DFT results

compound, symmetry, method, remark, adsorption energy of H less that of CH3 by r2SCAN [eV]
Ni8Cu3ZnGa2Ge5, P1, DFT (r2SCAN), −0.98 eV and −0.65 eV on other faces, -0.66